Calculated properties

Crystal, Case, Theory, Remark, Stable charge q for E_F at the VBM of monoclinic HfO2 [e], Stable charge with the Fermi level at the CBM of monoclinic HfO2 [e]
an O vacancy with added 2 H near the interface of monoclinic HfO2(001) on amorphous SiO2, 6.2 Å into the amorphous SiO2 from interface 1, r²SCAN, one site in one model; shallow levels aren't counted; the passivant doesn't stay bonded at the defect; includes a wider rearrangement of the stack, 4, 0.00